formula & space group & system & theory & remark & electron affinity χ [eV] \\
\hline
MgCdHgS$_{3}$ & - & film, in (010) orientation,, approximately 8 Å in thickness, {100}-oriented in the parent tetragonal frame, selenium in place of the outermost sulfur & PBEsol & - & 4.31 \\
NaLiNb$_{2}$Se$_{4}$(10$\bar{1}$0) surface & P$\bar{3}$m1 & t$_{film}$ = 6.1 Å & PBEsol & - & 4.34 \\
Hg$_{2}$Zn$_{3}$Se$_{4}$Te(010) surface & R3m & t$_{film}$ = 6.3 Å & PBEsol & - & 4.24 \\
In$_{2}$Al$_{2}$PSb$_{3}$(010) surface & Cm & t$_{film}$ = 8.7 Å & PBEsol & - & 4.06 \\
dittmarite-type KH$_{2}$MnPO$_{5}$(100) surface & - & t$_{film}$ = 8.5 Å & LDA+U & not the ground state & 2.57 \\
InAlO$_{3}$(11$\bar{2}$0) surface & R3c & t$_{film}$ = 10.3 Å & PBEsol & - & 4.79 \\
K$_{2}$NiCl$_{4}$(001) surface & I4/mmm & t$_{film}$ = 15.0 Å & r2SCAN & - & 4.38 \\
Tl4SSe & C2/m & (010) surface, 8.7 Å film & PBEsol & - & 3.58 \\
SrMg$_{2}$I$_{6}$ & - & ultrathin sheet & HSE06 & - & 2.58 \\
SrAgTeF(100) surface & P4/nmm & t$_{film}$ = 10.7 Å & OFR2 & - & 2.46 \\
Hg$_{2}$SeTe(100) surface & P$\bar{4}$m2 & t$_{film}$ = 6.7 Å & HSE06 & - & 4.19 \\
MgPb2Sn2Se5 & Imm2 & (010) surface, 12.0 Å film & HSEsol & - & 3.47 \\
Ge$_{2}$AlTaO$_{6}$ & R3 & ultrathin sheet, 1-layer-thick film & mTASK & - & 2.49 \\
PbCd$_{2}$STe$_{2}$(11$\bar{2}$0) surface & P3m1 & t$_{film}$ = 11.7 Å & r2SCAN & - & 3.53 \\
Sn$_{2}$Ge$_{3}$SeTe$_{4}$(100) surface & Imm2 & t$_{film}$ = 6.3 Å & TM & - & 4.49 \\
Bi$_{2}$Se$_{2}$Te & - & ultrathin sheet & r2SCAN+D4 & doubtful & 4.43 \\